Computed values

Calculations on KBa3Ce3PaAs8 in R-3m (temperature: 600, bands: hse06, carriers: holes, doping: 19) with phonons at Γ and the response to a field (r2SCAN) yield a zero-frequency dielectric constant ε(0) given to AMSET of 27.1 and an effective polar optical phonon energy ħω_po of 24 meV.

With r2SCAN, we obtain for ZnMnSe2 in I-42d a site magnetic moment (max.) of 4.25 Bohr magnetons, a saturation magnetisation μ_0M_s of 0.00 T and an energy change from FM to the most stable non-FM ordering of -81 meV per magnetic atom.

With r2SCAN+U, we obtain for VWO5 in Pmn2_1, #31 (remark: the magnetic order is undecided) a magnetization M of 0.14 μB/atom.

Calculations on BAsO3 in Pna2_1, #33 with r2SCAN yield a formation energy per atom of -1.88 eV per atom.

With r2SCAN, we obtain for GdCr2SbO6 in Pc a bulk modulus of 172 GPa.

Calculations on RaTe in Fm-3m, #225 with r2SCAN+rVV10 yield a theoretical density of 6.26 g cm⁻³, an energy relative to the most stable decomposition products of -300 meV/atom and an atomisation energy per atom of 4.08 eV per atom.

With r2SCAN+rVV10, we obtain for SnF3 in P6/mmm, #191 a current spin polarisation (positive for majority spin) of 0.00 %, a r.m.s. velocity on the Fermi surface of 5.05 10⁵ m/s, a minimum plasma frequency over all directions of 2.55 eV, a resistivity–mean free path product of 35.5 10⁻¹⁶ Ω m², a resistivity times electron mean free path along the axis where the product is smallest of 27.7 10⁻¹⁶ Ω m² and a highest ρλ among the transport axes of 41.3 10⁻¹⁶ Ω m².

With Meep, on r2SCAN+D4 with the gap of HSE06, we obtain for Li4Ag2Te3 in P-3m1 a polarization extinction ratio (PER) of the wire grid at 248 nm of 45.4 dB and a TM transmittance of the wire-grid polarizer at 248 nm of 32 %.